Calculations on Ba₂NF(101̄4) deposited on BaCu₂O₂(001) with r2SCAN+rVV10 with HSE06 band edges yield a valence band offset E_v(Ba₂NF) − E_v(BaCu₂O₂) of 0.72 eV and a conduction band offset E_c(Ba₂NF) − E_c(BaCu₂O₂) of -0.03 eV.
Calculations on Sr₃Sn₂O₇(100) deposited on Cu₂ZnGeSe₄(001) with r2SCAN+rVV10 with HSE06 band edges yield a valence band offset E_v(Sr₃Sn₂O₇) − E_v(Cu₂ZnGeSe₄) of -1.97 eV and a conduction band offset E_c(Sr₃Sn₂O₇) − E_c(Cu₂ZnGeSe₄) of 1.37 eV.